Formula & Symmetry & System & Functional & Remark & Result \\
\hline
ZrSnO4 & I41md & - & vdW-DF-C09 & doubtful: it includes the strain energy of another functional's geometry & mixing enthalpy with respect to P42/mnm SnO₂ and P42/mnm ZrO₂ 35.99 meV/atom \\
monoclinic InGa₂Al₃Sb₆ & Pm & neutral Ga antisite on the Al site (site 3 of 3), 48 atoms per supercell & HISS & - & calculated largest gap near E_F 1.588 eV; calculated occupied-unoccupied gap 1.588 eV \\
monoclinic InAl₂N₃ & Cc & (010)-oriented surface, 4.9 Å thick & GGA-PBEsol & - & calculated band-gap energy 0.76 eV \\
tetragonal KNa₂VSe₄ & I4̄2m & - & PET-OMAD-S (machine-learned potential) & without LO-TO splitting & top zone-centre optical mode 369 cm^-1 \\
MoPd6Zn & P4/mmm & - & GGA-PBEsol & - & cell volume per atom 14.4 Å³/atom \\
Ba3SnO & Imma & P substituting for O, 25% P & HSE & - & calculated largest gap near E_F 0.235 eV; calculated occupied-unoccupied gap 0.000 eV \\
monoclinic Y₆C₂PS₃ & C2/m & (010)-oriented surface, 11.3 Å thick & r²SCAN & - & D(E) averaged from about 0.2 eV below to about 0.2 eV above E_F 0.431 states/eV per atom \\
tetragonal Nb₃Cu₂ & I4/mmm & W at the Nb position (next to 2 Cu and 12 Nb), 1-in-15 replacement & rMS-RPBEl & - & D(E) averaged from about 0.4 eV below to about 0.4 eV above E_F 0.582 states/eV per atom \\
NiAs-type IrSn & - & - & HSE12s & - & D(E) averaged from about 0.4 eV below to about 0.4 eV above E_F 0.309 states/eV per atom \\
Co4GaSe8 & F-43m & (001) surface, 15.0 Å film & r²SCAN & - & average distance from each atom to its closest neighbor 2.343 angstrom; z_max − z_min of the slab's atomic positions 12.89 angstrom; separation of the closest pair of atoms 2.234 angstrom \\
CaF2-type platinum dialuminide & - & Zn at the Pt position, 12.5% Zn doping & GGA-PBEsol & - & D(E) averaged from about 0.4 eV below to about 0.4 eV above E_F 0.370 states/eV per atom \\
cubic Sc₃AlO & Pm3̄m & Ge at the Al position, 1-in-8 replacement & r²SCAN & - & a-axis length 4.364 angstrom; average distance from the dopant site to its 12 nearest neighbors 3.075 angstrom; relative change in volume per atom -0.498 % \\